Computed values

reaction 1/2 Rh(s) + N2O(g) → 1/2 RhO2(s) + N2(g) | rev-vdW-DF2 (remark: not checked against measurements) | electronic reaction energy ΔE_r: -1.69 eV | free energy of reaction, ΔG_r, at 200 °C and a partial pressure of 1 bar for each gas: -1.63 eV | free energy of reaction, ΔG_r, at 300 °C and a partial pressure of 1 bar for each gas: -1.61 eV | free energy of reaction, ΔG_r, at 400 °C and a partial pressure of 1 bar for each gas: -1.59 eV